DFT results

RbHC<sub>4</sub>O<sub>4</sub>Cl<sub>6</sub> (C2/c, monoclinic); r2SCAN+rVV10; mean Bader basin volume (Rb) 25.3 Å³; mean Bader basin volume (H) 1.2 Å³; mean Bader basin volume (C) 5.3 Å³; mean Bader basin volume (O) 16.0 Å³; mean Bader basin volume (Cl) 28.9 Å³
Cl<sub>6</sub>MgRbTl (P312, trigonal); r2SCAN+rVV10; mean Bader basin volume (Rb) 28.8 Å³; mean Bader basin volume (Tl) 17.6 Å³; mean Bader basin volume (Mg) 5.5 Å³; mean Bader basin volume (Cl) 33.4 Å³
C<sub>14</sub>H<sub>24</sub>F<sub>4</sub>N<sub>4</sub>Ti (P-1, triclinic); r2SCAN+rVV10; mean Bader basin volume (N) 10.9 Å³; mean Bader basin volume (H) 6.1 Å³; mean Bader basin volume (Ti) 7.0 Å³; mean Bader basin volume (C) 9.3 Å³; mean Bader basin volume (F) 15.6 Å³
CZr<sub>3</sub> (Immm, orthorhombic); r²SCAN; mean Bader basin volume (Zr) 20.4 Å³; mean Bader basin volume (C) 16.0 Å³
Li2Mg3Ir2Al (P-4m2); r²SCAN; mean Bader basin volume (Li) 3.4 Å³; mean Bader basin volume (Mg) 6.2 Å³; mean Bader basin volume (Ir) 43.0 Å³; mean Bader basin volume (Al) 9.3 Å³
O<sub>4</sub>Rb<sub>2</sub>Re (C2/m, monoclinic); r²SCAN; mean Bader basin volume (Rb) 26.1 Å³; mean Bader basin volume (Re) 14.9 Å³; mean Bader basin volume (O) 18.7 Å³
Au<sub>3</sub>GaY<sub>2</sub> (Pmm2, orthorhombic); r²SCAN; mean Bader basin volume (Y) 15.3 Å³; mean Bader basin volume (Au) 25.8 Å³; mean Bader basin volume (Ga) 19.3 Å³
C7H12ClO6P (P-1); r2SCAN+rVV10; mean Bader basin volume (C) 8.6 Å³; mean Bader basin volume (H) 4.9 Å³; mean Bader basin volume (P) 4.9 Å³; mean Bader basin volume (O) 15.1 Å³; mean Bader basin volume (Cl) 29.5 Å³
AlPdPt<sub>2</sub> (Fmmm, orthorhombic); r²SCAN; mean Bader basin volume (Pt) 18.8 Å³; mean Bader basin volume (Pd) 15.8 Å³; mean Bader basin volume (Al) 5.1 Å³
Y4Fe3Ga16 (P4/mmm); r²SCAN; mean Bader basin volume (Y) 15.2 Å³; mean Bader basin volume (Fe) 14.0 Å³; mean Bader basin volume (Ga) 18.8 Å³
AlLi<sub>4</sub>O<sub>6</sub>Rh (C2, monoclinic); r²SCAN; mean Bader basin volume (Li) 2.9 Å³; mean Bader basin volume (Al) 3.1 Å³; mean Bader basin volume (Rh) 10.0 Å³; mean Bader basin volume (O) 12.9 Å³
ScPt2Au (I4/mmm); r²SCAN; mean Bader basin volume (Sc) 9.5 Å³; mean Bader basin volume (Pt) 19.1 Å³; mean Bader basin volume (Au) 18.3 Å³
CuO<sub>7</sub>Si<sub>2</sub>Sr<sub>2</sub> (P-42<sub>1</sub>m, tetragonal); r²SCAN; mean Bader basin volume (Sr) 17.5 Å³; mean Bader basin volume (Cu) 11.5 Å³; mean Bader basin volume (Si) 2.9 Å³; mean Bader basin volume (O) 16.3 Å³
hcp iridium; r²SCAN; mean Bader basin volume (Ir) 14.3 Å³
Cl<sub>4</sub>F<sub>2</sub>In<sub>2</sub>Nb (C2/m, monoclinic); r2SCAN+rVV10; mean Bader basin volume (In) 28.2 Å³; mean Bader basin volume (Nb) 11.4 Å³; mean Bader basin volume (Cl) 27.7 Å³; mean Bader basin volume (F) 15.4 Å³
Yb3Pd2Ga9 (Immm); r²SCAN; mean Bader basin volume (Yb) 16.0 Å³; mean Bader basin volume (Pd) 19.8 Å³; mean Bader basin volume (Ga) 18.1 Å³
Nb<sub>3</sub>S<sub>5</sub> (P1, triclinic); r²SCAN; mean Bader basin volume (Nb) 13.0 Å³; mean Bader basin volume (S) 21.6 Å³
Cu<sub>2</sub>PtSc<sub>3</sub> (P-3m1, trigonal); r²SCAN; mean Bader basin volume (Sc) 11.0 Å³; mean Bader basin volume (Pt) 28.9 Å³; mean Bader basin volume (Cu) 20.6 Å³
ZrAuZn (Immm); r²SCAN; mean Bader basin volume (Zr) 14.7 Å³; mean Bader basin volume (Au) 23.1 Å³; mean Bader basin volume (Zn) 14.8 Å³
hexagonal indium manganite (P6<sub>3</sub>cm, hexagonal); r2SCAN+U; mean Bader basin volume (Mn) 8.9 Å³; mean Bader basin volume (In) 11.4 Å³; mean Bader basin volume (O) 12.5 Å³
Br<sub>6</sub>Ce<sub>2</sub>Na (P-31m, trigonal); r2SCAN+U; mean Bader basin volume (Na) 10.6 Å³; mean Bader basin volume (Ce) 23.0 Å³; mean Bader basin volume (Br) 43.9 Å³
Tl3NpSn2Te6 (C2/m); r2SCAN+rVV10; mean Bader basin volume (Tl) 31.8 Å³; mean Bader basin volume (Np) 22.7 Å³; mean Bader basin volume (Sn) 24.7 Å³; mean Bader basin volume (Te) 40.2 Å³
AsKPb (P6<sub>3</sub>mc, hexagonal); r2SCAN+rVV10; mean Bader basin volume (K) 22.8 Å³; mean Bader basin volume (Pb) 38.5 Å³; mean Bader basin volume (As) 36.0 Å³
MnTi<sub>3</sub> (P4/mmm, tetragonal); r²SCAN; mean Bader basin volume (Ti) 14.3 Å³; mean Bader basin volume (Mn) 18.3 Å³
O<sub>12</sub>P<sub>4</sub>Pu (C2/m, monoclinic); r2SCAN+U; mean Bader basin volume (Pu) 15.1 Å³; mean Bader basin volume (P) 2.8 Å³; mean Bader basin volume (O) 16.0 Å³
Ca<sub>3</sub>Ge<sub>2</sub>Ni<sub>4</sub> (C2/m, monoclinic); r²SCAN; mean Bader basin volume (Ca) 14.3 Å³; mean Bader basin volume (Ni) 18.7 Å³; mean Bader basin volume (Ge) 23.1 Å³
Cd2GeSiAs4 (I-4); r2SCAN+rVV10; mean Bader basin volume (Cd) 22.6 Å³; mean Bader basin volume (Ge) 19.2 Å³; mean Bader basin volume (Si) 13.5 Å³; mean Bader basin volume (As) 29.1 Å³
CoH<sub>4</sub>Y (Cmcm, orthorhombic); r²SCAN; mean Bader basin volume (Y) 13.7 Å³; mean Bader basin volume (Co) 11.7 Å³; mean Bader basin volume (H) 6.0 Å³
Cr<sub>2</sub>F<sub>8</sub>Mn (I-42m, tetragonal); r2SCAN+U; mean Bader basin volume (Mn) 10.2 Å³; mean Bader basin volume (Cr) 7.5 Å³; mean Bader basin volume (F) 12.2 Å³
C<sub>14</sub>H<sub>10</sub>CuN<sub>4</sub>O<sub>6</sub>S<sub>2</sub> (P-1, triclinic); r2SCAN+rVV10; mean Bader basin volume (Cu) 10.2 Å³; mean Bader basin volume (C) 9.4 Å³; mean Bader basin volume (O) 16.1 Å³; mean Bader basin volume (N) 13.7 Å³; mean Bader basin volume (H) 4.8 Å³; mean Bader basin volume (S) 21.9 Å³
InSe<sub>3</sub>Si (C2/m, monoclinic); r2SCAN+rVV10; mean Bader basin volume (In) 19.5 Å³; mean Bader basin volume (Si) 9.4 Å³; mean Bader basin volume (Se) 32.6 Å³
CuHfPdSc (F-43m, cubic); r²SCAN; mean Bader basin volume (Sc) 10.8 Å³; mean Bader basin volume (Hf) 15.3 Å³; mean Bader basin volume (Pd) 24.6 Å³; mean Bader basin volume (Cu) 19.2 Å³